DFT results

Q: What does PET-OMat-S (machine-learned potential) give for CaMgH₂N₂ (Pnnm) (remark: doubtful: the cell and its end members may not have kept one structure)?
A: The ΔE_mix vs. Ama2 MgHN and Ama2 CaHN is 88.86 meV per atom.